## LaBiS3 (lanthanum bismuth sulfide) (space group P21/m, monoclinic), n-type conduction
HSE06 + SOC results
Seebeck coefficient at 900 K (doping 1e+18 per cm³): -590 μV/K
Seebeck coefficient at 900 K (doping 1e+19 per cm³): -394 μV/K
Seebeck coefficient at 900 K (doping 1e+20 per cm³): -208 μV/K
Seebeck coefficient at 900 K (doping 1e+21 per cm³): -61 μV/K

## C4H6FKN2O6S (space group P-1, triclinic), hole-type charge carriers
r²SCAN + SOC results
remark: The holes are so heavy that they may hop rather than move in bands, which the calculation assumes
Seebeck coefficient at 900 K (doping 1e+18 per cm³): 781 μV/K
Seebeck coefficient at 900 K (doping 1e+19 per cm³): 582 μV/K
Seebeck coefficient at 900 K (doping 1e+20 per cm³): 383 μV/K
Seebeck coefficient at 900 K (doping 1e+21 per cm³): 179 μV/K

## CuTaF6 (copper tantalum fluoride) (space group R-3, rhombohedral), n-type conduction
r²SCAN + SOC results
remark: The undoped crystal's own electrons and holes change the coefficient by 10 μV/K or more up to 10¹⁹ per cm³ at 900 K, and the second set's often at heavier doping and lower temperature too. Those values, of which some even have their sign reversed, hang on the gap, and on giving electrons and holes the same relaxation time. r2SCAN usually makes a gap too narrow. HSE06 gives these bands a gap of 2.69 eV; The electrons are so heavy that they may hop rather than move in bands, which the calculation assumes
Seebeck coefficient at 900 K (doping 1e+18 per cm³): 132 μV/K
Seebeck coefficient at 900 K (doping 1e+19 per cm³): -448 μV/K
Seebeck coefficient at 900 K (doping 1e+20 per cm³): -493 μV/K
Seebeck coefficient at 900 K (doping 1e+21 per cm³): -296 μV/K

## TiNiGe (space group Pnma), holes
r²SCAN + SOC results
remark: The undoped crystal's own electrons and holes change the coefficient by 10 μV/K or more up to 10²¹ per cm³ at 300 K, up to 10²¹ at 600 K and up to 10²¹ at 900 K, and the second set's often at heavier doping and lower temperature too. Those values, of which some even have their sign reversed, hang on the overlap, and on giving electrons and holes the same relaxation time. HSE06 gives these bands no gap
Seebeck coefficient at 900 K (doping 1e+18 per cm³): -34 μV/K
Seebeck coefficient at 900 K (doping 1e+19 per cm³): -34 μV/K
Seebeck coefficient at 900 K (doping 1e+20 per cm³): -30 μV/K
Seebeck coefficient at 900 K (doping 1e+21 per cm³): 10 μV/K

## Ca3MoO6 (calcium molybdenum oxide) (space group C2/m, monoclinic), n-type conduction
r²SCAN + SOC results
Seebeck coefficient at 900 K (doping 1e+18 per cm³): -768 μV/K
Seebeck coefficient at 900 K (doping 1e+19 per cm³): -570 μV/K
Seebeck coefficient at 900 K (doping 1e+20 per cm³): -373 μV/K
Seebeck coefficient at 900 K (doping 1e+21 per cm³): -187 μV/K

## BaMg2(AsO4)2 (space group R-3, rhombohedral), hole-type charge carriers
HSE06 + SOC results
Seebeck coefficient at 900 K (doping 1e+18 per cm³): 825 μV/K
Seebeck coefficient at 900 K (doping 1e+19 per cm³): 627 μV/K
Seebeck coefficient at 900 K (doping 1e+20 per cm³): 429 μV/K
Seebeck coefficient at 900 K (doping 1e+21 per cm³): 233 μV/K

## Al(OH)2Cl·2H2O (space group C2/c, monoclinic), n-type conduction
r²SCAN + SOC results
Seebeck coefficient at 900 K (doping 1e+18 per cm³): -545 μV/K
Seebeck coefficient at 900 K (doping 1e+19 per cm³): -348 μV/K
Seebeck coefficient at 900 K (doping 1e+20 per cm³): -164 μV/K

## BaAu2F8 (barium gold fluoride) (space group I-4, tetragonal), n-type conduction
r²SCAN + SOC results
remark: The electrons are so heavy that they may hop rather than move in bands, which the calculation assumes
Seebeck coefficient at 900 K (doping 1e+18 per cm³): -829 μV/K
Seebeck coefficient at 900 K (doping 1e+19 per cm³): -630 μV/K
Seebeck coefficient at 900 K (doping 1e+20 per cm³): -432 μV/K
Seebeck coefficient at 900 K (doping 1e+21 per cm³): -231 μV/K

## stannous fluoborate (space group C2/m, monoclinic), n-type conduction
HSE06 + SOC results
Seebeck coefficient at 900 K (doping 1e+18 per cm³): -682 μV/K
Seebeck coefficient at 900 K (doping 1e+19 per cm³): -484 μV/K
Seebeck coefficient at 900 K (doping 1e+20 per cm³): -289 μV/K
Seebeck coefficient at 900 K (doping 1e+21 per cm³): -117 μV/K

## SnNb2O6 (space group C2/c), electrons
HSE06 + SOC results
Seebeck coefficient at 900 K (doping 1e+18 per cm³): -795 μV/K
Seebeck coefficient at 900 K (doping 1e+19 per cm³): -597 μV/K
Seebeck coefficient at 900 K (doping 1e+20 per cm³): -399 μV/K
Seebeck coefficient at 900 K (doping 1e+21 per cm³): -203 μV/K

## TbSF (space group P4/nmm, tetragonal), hole-type charge carriers
HSE results
Seebeck coefficient at 900 K (doping 1e+18 per cm³): 701 μV/K
Seebeck coefficient at 900 K (doping 1e+19 per cm³): 503 μV/K
Seebeck coefficient at 900 K (doping 1e+20 per cm³): 307 μV/K
Seebeck coefficient at 900 K (doping 1e+21 per cm³): 134 μV/K

## PdB2O4 (space group I-42d, tetragonal), n-type conduction
r²SCAN + SOC results
remark: The undoped crystal's own electrons and holes change the coefficient by 10 μV/K or more up to 10¹⁸ per cm³ at 900 K, and the second set's often at heavier doping and lower temperature too. Those values hang on the gap, and on giving electrons and holes the same relaxation time. r2SCAN usually makes a gap too narrow. HSE06 gives these bands a gap of 2.92 eV
Seebeck coefficient at 900 K (doping 1e+18 per cm³): -652 μV/K
Seebeck coefficient at 900 K (doping 1e+19 per cm³): -490 μV/K
Seebeck coefficient at 900 K (doping 1e+20 per cm³): -294 μV/K
Seebeck coefficient at 900 K (doping 1e+21 per cm³): -108 μV/K